We ran GGA-PBEsol on Co3Ge2S2 [R-3m, No. 166] and found that its net magnetic moment μ is 0.06 μ_B/atom.
When Cd2BiVO6 [Cmc2_1, No. 36] is calculated with r²SCAN, the net magnetic moment μ is 0.00 μ_B/atom.
When Sb2VFeO6 [R3] is calculated with GGA-PBE (remark: not the ground state), the net magnetic moment μ is 0.56 μ_B/atom.
We ran r2SCAN+rVV10 on Cr2OSI2 [Pmm2, No. 25] and found that its net magnetic moment μ is 1.00 μ_B/atom.
When BaFe2TiO6 [R3] is calculated with TPSS, the net magnetic moment μ is 0.00 μ_B/atom.
When Ti2VSnSe8 [P-3m1, No. 164] (-3.6% (0001) biaxial strain) is calculated with GGA-PBE, the net magnetic moment μ is 0.08 μ_B/atom.
When FeCrF5 [P-1, No. 2] is calculated with PBE+U, the net magnetic moment μ is 0.00 μ_B/atom.
When TiReSe4 [P-6m2] is calculated with vdW-DF-cx, the net magnetic moment μ is 0.00 μ_B/atom.
When PtNi5 [Cmmm] is calculated with WC, the net magnetic moment μ is 0.60 μ_B/atom.
When CoCuAl [P3m1] is calculated with GGA-PBEsol, the net magnetic moment μ is 0.33 μ_B/atom.
We ran GGA-PBE on Ti2Pb3C3Sn2 [P3m1, No. 156] and found that its net magnetic moment μ is 0.24 μ_B/atom.
When Co2AgCu [P-6m2, No. 187] (lattice fixed to that of Co2AgAl) is calculated with WC, the net magnetic moment μ is 0.85 μ_B/atom.
When Ba3Mn2Se8 [R-3m, No. 166] is calculated with GGA-PBE, the net magnetic moment μ is 0.31 μ_B/atom.
We ran revPBE on iron mononitride [I4/mmm, No. 139] and found that its net magnetic moment μ is 0.00 μ_B/atom.
We ran r²SCAN on ScCo4Si [P-6m2, No. 187] and found that its net magnetic moment μ is 0.94 μ_B/atom.
When ErNbMo4 [F-43m, No. 216] is calculated with GGA-PBEsol, the net magnetic moment μ is 0.44 μ_B/atom.